We ran HSE on a defect pair of a gallium vacancy defect and a substitutional scandium impurity at the gallium site in wurtzite GaN (P63mc) (charge -2, spin 1/2, about C1 symmetry, nucleus: Ga with 4 N at 1.92 to 1.96 Å, 1.92 Å from the atom with the most spin, the lower in isotropic coupling's size of 2 such) (remark: the isotropic part lacks core polarization) and found that its gallium-69 contact hyperfine constant is -102 MHz and its Ga-69 dipolar hyperfine constant A_dip (A∥ = A_iso + 2A_dip) is 1.07 MHz.

When a defect pair of an oxygen vacancy defect and a substitutional lithium impurity at the gallium site in monoclinic Ga2O3 (charge +2, spin 1, on the Ga site with 4 O at a mean 1.84 Å and the O site with 3 Ga at a mean 1.91 Å, about Cs symmetry, nucleus: Ga with 4 O at 1.83 to 1.89 Å, 1.89 Å from the atom with the most spin, mean of 2 alike) is calculated with r2SCAN on HSE06 geometries (remark: the isotropic part lacks core polarization; in a test radical the isotropic part was over 25% off the all-electron value), the gallium-69 contact hyperfine constant is -36.9 MHz and the Ga-69 dipolar hyperfine constant A_dip (A∥ = A_iso + 2A_dip) is 0.67 MHz.